DFT results

Ca6PdAu5 in Cmmm by r2SCAN => resistivity times mean free path along worst axis 10.7 ×10⁻¹⁶ Ω m²
LaBi2F11 in Ibam by r2SCAN => resistivity times mean free path along worst axis 903 ×10⁻¹⁶ Ω m²
MgAg8Ga4 in C2/m by r2SCAN => resistivity times mean free path along worst axis 14.1 ×10⁻¹⁶ Ω m²
Ca5MgGa2 in I4/mcm by r2SCAN => resistivity times mean free path along worst axis 23.0 ×10⁻¹⁶ Ω m², spin polarisation of current 3 %